Simulation summary

| crystal | method | remark | energy change on moving from the terrace to the foot of the step [eV] |
|---|---|---|---|
| isolated In adatom at the A-type step (square microfacet) of Pd(111) | RPBE | the slab's magnetism may be an artefact | -0.583 |
| single Zr adatom at a close-packed step of Ag(100) | RPBE | the adatom is metastable, as it's lower once it enters or rearranges the surface; functionals disagree on its spin | -0.536 |
| isolated Cr(ads) at step B (triangular microfacet) of Rh(111) | r²SCAN+rVV10 | the slab's magnetism may be an artefact | -0.725 |
| isolated W adatom at the A-type step (square microfacet) of Hf(0001) | PBEsol | the adatom is metastable, as it's lower once it enters or rearranges the surface | -1.617 |
| isolated Ag adatom at the A-type step (square microfacet) of Ni(111) | RPBE | - | -0.446 |
| isolated Mo adatom at the A-type step (square microfacet) of Au(111) | PBEsol | the adatom is metastable, as it's lower once it enters or rearranges the surface | -1.160 |